CuSnAsS4 (Imma) by HSE06 → calculated band gap 0.66 eV
Ag2WS4 (I-42m) by HSE06 → calculated band gap 2.11 eV
Pu2ClF6 (Immm) by r2SCAN → calculated band gap 0.00 eV
PbTiO3 (C2/m) by HSE06 → calculated band gap 3.45 eV
K3ReF8 (P6_3mc) by HSE06 → calculated band gap 3.72 eV
BaMnSi3O9 (P-6c2) by HSE06 → calculated band gap 4.12 eV
BaMnSnF6 (P3) by r²SCAN+U → calculated band gap 4.42 eV
SrGaUO5 (C2/c) by HSE06 → calculated band gap 3.93 eV